Within a learned potential, amorphous Si64Mg36 oxynitride with 12% N is found to have a specific mass of 2.595 g/cc, an atomic number density of 77.872 atoms/nm³ and a mean cationic coordination number of 4.275.
amorphous Al91Si9 oxide was studied in r2SCAN+rVV10 (remark: a learned potential made the glass), where its specific mass equals 3.17 g/cc.
a-B₁₁Cr₂₅Fe₅₉Si₅ was studied in r2SCAN meta-GGA (remark: a learned potential made the glass), where its specific mass equals 6.97 g/cc.
melt-quenched amorphous Sb₈Se₉₂ was studied in r2SCAN+rVV10 (remark: a learned potential made the glass), where its specific mass equals 4.38 g/cc.
amorphous Ta82Zr10Si8 oxide was studied in r2SCAN+rVV10 (remark: a learned potential made the glass), where its specific mass equals 6.86 g/cc.
a-Ca₀.₇La₀.₃ was studied in r2SCAN meta-GGA (remark: a learned potential made the glass; some cells are partly ordered), where its specific mass equals 2.78 g/cc.
Within r2SCAN+rVV10, amorphous Ge25As22Se53 (remark: a learned potential made the glass) is found to have a gravimetric density of 4.403 g/cc, a Young's modulus of 18.938 GPa, an average coordination number of 2.723, an avg. bond length of 2.415 Å and a formation energy per atom of -0.119 eV per atom.
melt-quenched amorphous Sb₄₄Se₅₆ was studied in r2SCAN+rVV10 (remark: a learned potential made the glass), where its gravimetric density equals 5.270 g/cc, its Young's modulus equals 20.628 GPa, its average coordination number equals 2.567, its avg. bond length equals 2.664 Å and its formation energy per atom equals -0.166 eV per atom.